Simulation summary

[DFT-HSE06] monoclinic Cs2K(CO3)F (C2): computed band-gap energy = 5.4 eV
[DFT-HSE06] Sr3AsP2 (P-62m): computed band-gap energy = 1.1 eV
[DFT-HSE06] tetragonal CuInSiTe4 (I-4): computed band-gap energy = 1.8 eV
[DFT-HSE06] Au2GaBO4 (I-4): computed band-gap energy = 0.4 eV
[r2SCAN+rVV10] orthorhombic RaBiO2Br (Cmcm): computed band-gap energy = 3.4 eV
[DFT-HSE06] In8As7P (F-43m): computed band-gap energy = 0.5 eV
[r2SCAN+rVV10] Ga2SnGeS6 (Fdd2): computed band-gap energy = 1.5 eV
[DFT-HSE06] orthorhombic NbTe5 (Cmcm): computed band-gap energy = 0.0 eV